[HSE] rutile F2Zn (remark: without LO-TO splitting): top zone-centre optical mode = 511 cm⁻¹ [experimental value: highest zone-centre phonon = 522 cm⁻¹ (rutile, single crystal, B2g, Raman)]